Calculated properties

monoclinic (P21/c) ZrO2 with Tb on 12.5% of the cation sites and compensating vacancies on 3.12% of the O sites, stress-free, one quasi-random Zr28Tb4O62 cell / r2SCAN+rVV10 (remark: not checked against measurements) / mean optical permittivity: 4.74
SiO$_2$-covered 4H-SiC(11-20), O atom (bonded to 2 Si at 1.64 to 1.65 Å with an angle of 144°; 2.4 Å from the defect's centre; 3.9 Å into the amorphous SiO2 from the interface) at an O vacancy (charge 0; 3.9 Å into the amorphous SiO2 from the interface) in a stack / HSE06 (remark: one small model of the interface) / intrinsic-atomic-orbital (IAO) charge of O (ground state): -0.91 e
zinc-blende SiGe (F-43m), Au on Si's site, an ordered alloy, charge 0, spin 1/2, about Cs symmetry, nucleus: Si with 4 Ge at 2.38 to 2.41 Å, 2.38 Å from the atom with the most spin, mean of 2 alike / r2SCAN on HSE06 geometries (remark: not the lowest state that a search found; the ground state is unsure; sensitive to the k-mesh) / net spin on the atom (in its Voronoi cell): 0.036 electrons
a-InGaZnO$_4$ (cooling rate 270 K/ps), metal with a share of the trapped electrons at interstitial H (charge -1; with two electrons trapped on metals) / HSE06 ΔSCF on r2SCAN geometries (remark: not checked against measurements; a learned potential made the glass; some sites may ionize in a larger cell; some sites aren't minima in HSE06; some sites include a lasting rearrangement of the glass; most sites are probably less stable than at charge +1) / scatter (1σ) of the core-level In 3d binding-energy shift (over 38 sites where that is In): 0.30 eV
amorphous In-Ga-Zn-O (In:Ga:Zn = 3:2:1), nearest metal to an H on metal at an O vacancy holding two H (charge +2) / HSE06 ΔSCF on r2SCAN geometries (remark: not checked against measurements; a learned potential made the glass) / scatter (1σ) of the core-level Ga 2p binding-energy shift (over 4 sites where that is Ga): 0.12 eV
bcc iron, Pt$_{Fe}$ defect / RPBE (remark: this method missed its lab check) / relaxation volume: 9.5 Å³ / slope of the formation energy with tensile biaxial strain in the (110) plane: -117 meV/% / slope of the formation energy with tensile strain under uniaxial stress along [100]: -31 meV/%
interstitial B at the coincidence interface of Si-terminated CoSi2(111) with β-Si3N4(0001), one solute per 0.49 nm² of interface, lattice-matched at 4:1 surface cells with a 0° twist, mismatch strain of -1.2% and -1.2% taken up by Si$_3$N$_4$ / RPBE (remark: not checked against measurements; an idealized interface, with no sites tried inside the Si3N4; it's nearly two separate defects in one place; depends on the coverage, as the cell is narrow) / segregation energy from its most stable form, which pushes one Co off its site into an interstice, in bulk CoSi2 (negative if bound) (most stable site): 0.11 eV
In/Y co-substituted AlN in the layered hexagonal phase, kept flat, with cation-site fractions of 4.17% and 4.17%, respectively, cell and ions relaxed to zero stress, single Al$_{44}$In$_2$Y$_2$N$_{48}$ SQS cell / HSE06 on r2SCAN+rVV10 geometries (remark: not checked against measurements) / highest filled level relative to the wurtzite phase's (aligned at the anions): 1.13 eV / lowest empty level relative to the wurtzite phase's (aligned at the anions): 0.24 eV
cubic yttrium oxide (#206), Fe$_{Y}$ defect, charge +2, spin 3/2, on the Y site with 6 O at a mean 2.28 Å, about S6 symmetry, nucleus: O with 1 Fe at 1.94 Å and 3 Y at 2.39 to 2.42 Å, 1.94 Å from the atom with the most spin, mean of 6 alike / r2SCAN on HSE06 geometries / quadrupole coupling eQVzz/h of ¹⁷O: -6.56 MHz / net spin on the atom (in its Voronoi cell): 0.017 electrons
interstitially incorporated Ge in amorphous ZrO$_2$, total charge +3, E$_F$ halfway between the band edges, sample mean over cells with the metal at each cell's lowest-energy site / HSE06 on r2SCAN geometries (remark: not checked against measurements; a learned potential made the glass; charge or spin leaves the guest in some cells) / solution energy (against a free Ge atom): -3.58 eV
a single Ru adatom at a B step (with a triangular microfacet), with Si in every third site of its edge, of Ru(0001) / transition-state theory on r2SCAN+rVV10 with PBEsol's prefactor (remark: this method missed its lab check on barriers; the program warned about an electronic state; functionals disagree on its spin; the slab's magnetism may be an artefact; the added element's arrangement is assumed; the prefactor is assumed, and may be tenfold off) / rate per path of descending the step by exchange (25 °C): 1.1e+09 s⁻¹ / rate per path of descending the step by exchange (100 °C): 5.5e+09 s⁻¹ / rate per path of descending the step by exchange (250 °C): 3.5e+10 s⁻¹ / rate per path of descending the step by exchange (400 °C): 9.7e+10 s⁻¹
S_O defect near the amorphous HfO$_2$/1L MoS$_2$ interface, 5.5 Å into the amorphous HfO2 from interface 2, at a site bonded to 3 Hf, Fermi level at the VBM of monolayer MoS2, against orthorhombic S8 and O2 molecules / HISS (remark: one site in one model; not checked against measurements) / formation energy (charge +3): 0.07 eV / formation energy (charge +1): 3.52 eV / formation energy (charge 0): 4.76 eV
aqueous binding of C$_2$H$_6$O$_7$P$_2$²⁻ to [VO(H$_2$O)$_5$]²⁺ yielding [VO(C$_2$H$_6$O$_7$P$_2$)(H$_2$O)$_3$] + 2 H$_2$O, ligand, in any protonation state: 1-hydroxyethane-1,1-diphosphonate / r2SCAN-D4/SMD//B3LYP-D4 with 12 explicit outer waters (remark: the same calculation in ωB97M-V/SMD missed its lab check; the method's mean absolute error on like measurements is 2.9 log units; a structure keeps a stray imaginary mode) / log10 of the binding constant at 25 °C: 8.1
MFM capacitor at V = 0 (film: Pca21 Hf$_{0.5}$Zr$_{0.5}$O$_2$ (001), both electrodes: TiN (111) with Ti termination), 8 cation planes thick, ordered alloy, rock-salt TiN strained to fit the film, abrupt single-domain model, polarization counted from cubic fluorite, with Nb in place of all the outermost cations and 1/2 O added for each outermost cation at its top interface, at the bottom electrode / LDA on r2SCAN+rVV10 geometries (remark: the same calculation in r2SCAN+rVV10 missed its lab check; includes any change in the interface's bonding) / change in the electron barrier on polarization switching (pointing away from the electrode minus toward it): 0.54 eV
amorphous-phase Ga$_2$O$_3$, O vacancy with one H 3.4 Å away (charge 0; as H on metal; the missing O was bonded to 3 Ga; the metals nearest to the vacant site are Ga at 2.2 Å, Ga at 2.4 Å, Ga at 2.6 Å, Ga at 3.1 Å and Ga at 3.3 Å) / LAK on r2SCAN geometries (remark: not checked against measurements; a learned potential made the glass; this form is never the stable one in HSE06) / standard deviation of the whole ESR pattern from In, Ga and H hyperfine splittings: 184.0 mT / standard deviation of the whole ESR pattern from In, Ga and H hyperfine splittings (without the nucleus that adds most): 2.4 mT / participation ratio of the spin (as a share of a cell of about 180 atoms): 0.016
(Ge, Ti) co-doped monoclinic ZrO$_2$ (P21/c) with 6.25% Ge and 6.25% Ti on the cation sites, cell and ions relaxed to zero stress, single Zr$_{28}$Ge$_2$Ti$_2$O$_{64}$ SQS cell / PBEsol (remark: not checked against measurements) / mean optical permittivity: 5.40
a single Ge adatom on Zn(0001) / r2SCAN+rVV10 (remark: not checked against measurements) / adsorption energy from the free atom (negative if bound): -2.920 eV
a 6-atom Nb cluster on Ag(111), lowest flat-lying form / r2SCAN+rVV10 / shortest Nb-Nb distance within the cluster: 2.28 Å / shortest distance to a surface Ag atom: 2.77 Å / net Bader charge on the cluster: 1.75 e / net Hirshfeld spin moment on the cluster: 0.0 μB / adhesion energy against the free cluster frozen in this shape (positive if bound): 10.25 eV
monoclinic HfO2 (P21/c), Al on Hf's site next to W on Hf's site, charge 0, spin 1/2, about C1 symmetry, nucleus: Al with 6 O at 1.85 to 2.18 Å, part of the defect, 3.8 Å from the atom with the most spin / r2SCAN on HSE06 geometries / quadrupole coupling eQVzz/h of ²⁷Al: -4.05 MHz / net spin on the atom (in its Voronoi cell): 0.001 electrons
aqueous [Ag(C$_3$H$_3$N$_2$)$_2$]⁻ ion, linear, singlet, ligand bound by 2 ring N; ligand, in any protonation state: imidazole / B3LYP-D4/C-PCM with no outer waters / highest harmonic wavenumber: 3245 cm-1
a Ga vacancy near the interface of amorphous HfO2 on amorphous InGaZnO4, 1.0 Å into the amorphous InGaZnO4 from interface 1 / HISS (remark: one site in one model; one charge is only metastable; the defect moves or rebonds away from this site; includes a wider rearrangement of the stack; the same calculation in HSE06 missed its lab check) / transition level above valence band of amorphous InGaZnO4 (-1/-2): 4.60 eV
gas-phase reaction Hf(CH3)2Cp2 + SiCl(OSiH3)3 → Hf(CH3)2CpCl + Si(OSiH3)3(cyclo[CHCHCHCHCH]), second reactant: a molecular model of a chloride; surface modeled: silica / transition-state theory with Eckart tunneling on PW6B95-D3(BJ)//ωB97X-D3(BJ) (remark: not checked against measurements) / log10 of the rate constant in cm³ molecule⁻¹ s⁻¹ (100 °C, high-pressure limit): -38.1 / log10 of the rate constant in cm³ molecule⁻¹ s⁻¹ (200 °C, high-pressure limit): -33.7 / log10 of the rate constant in cm³ molecule⁻¹ s⁻¹ (300 °C, high-pressure limit): -30.8 / log10 of the rate constant in cm³ molecule⁻¹ s⁻¹ (400 °C, high-pressure limit): -28.7
Ge(111) with one H on each top Ge atom, etch step (*Ge)GeH2F + H(g) → *Ge• + GeH3F(g) (H• breaking the last Ge-Ge back bond), surface unit cell of 1.25 nm² / transition-state theory on HSE06-D3(BJ)//r2SCAN+rVV10 with a CCSD(T) cluster correction (remark: this method missed its lab check on barriers; semilocal DFT tends to lower or remove radicals' barriers) / log10 of the rate of crossing the barrier in s⁻¹ (from the gas at 1 Torr, per free site, 25 °C): -0.2 / log10 of the rate of crossing the barrier in s⁻¹ (from the gas at 1 Torr, per free site, 250 °C): 2.1 / log10 of the rate of crossing the barrier in s⁻¹ (from the gas at 1 Torr, per free site, 600 °C): 3.4
gallium nitride (GaN), Be$_{i}$-Mn$_{Ga}$ complex, charge +2, spin 2, about Cs symmetry, nucleus: Ga with 4 N at 1.94 to 1.95 Å, 3.18 Å from the atom with the most spin, mean of 2 alike / PBEsol on HSE06 geometries / quadrupole coupling eQVzz/h of ⁶⁹Ga: 3.96 MHz / net spin on the atom (in its Voronoi cell): 0.014 electrons